First-principles data

r2SCAN gives Ni2Ru (space group C2/m) a mean atomic volume of 11.6 Å³/atom.